boron nitride (F-43m, no. 216), complex of interstitial H and a Mg atom occupying a B lattice site, charge +1, spin 1/2, about Cs symmetry, nucleus: N with 4 B at 1.55 to 1.57 Å, 2.36 Å from the atom with the most spin
functional: DD-PBE0 on HSE06 geometries
remark: probably depends on the cell's size
isotropic ¹⁴N hyperfine coupling a: 3.64 MHz
axial ¹⁴N hyperfine coupling b (A∥ = a + 2b): 3.79 MHz
quadrupole coupling eQVzz/h of ¹⁴N: 0.51 MHz
net spin on the atom (in its Voronoi cell): 0.059 electrons

α-gallium nitride, Ca atom occupying a Ga lattice site, charge +1, spin 1, about Cs symmetry, nucleus: N with 4 Ga at 1.93 to 1.96 Å, 2.91 Å from the atom with the most spin, mean of 2 alike
functional: r²SCAN on HSE06 geometries
remark: in a test radical the isotropic part was over 25% off the all-electron value
isotropic ¹⁴N hyperfine coupling a: 2.05 MHz
axial ¹⁴N hyperfine coupling b (A∥ = a + 2b): 1.76 MHz

wurtzite aluminum nitride, complex of a Zn atom occupying an Al lattice site and a Si atom occupying an Al lattice site, charge +1, spin 1/2, about C1 symmetry, nucleus: N with 3 Al at 1.85 to 1.89 Å and 1 Zn at 1.95 Å, 3.28 Å from the atom with the most spin
functional: DD-PBE0 on HSE06 geometries
isotropic ¹⁴N hyperfine coupling a: 2.83 MHz
axial ¹⁴N hyperfine coupling b (A∥ = a + 2b): 3.77 MHz
quadrupole coupling eQVzz/h of ¹⁴N: 1.16 MHz
net spin on the atom (in its Voronoi cell): 0.070 electrons

β-silicon nitride, interstitial Ir, charge -2, spin 1/2, about C3h symmetry, nucleus: N with 3 Si at 1.73 to 1.79 Å, 2.57 Å from the atom with the most spin, mean of 3 alike
functional: r²SCAN on HSE06 geometries
remark: this charge is never the stable one; in a test radical the isotropic part was over 25% off the all-electron value
isotropic ¹⁴N hyperfine coupling a: 12.8 MHz
axial ¹⁴N hyperfine coupling b (A∥ = a + 2b): 3.85 MHz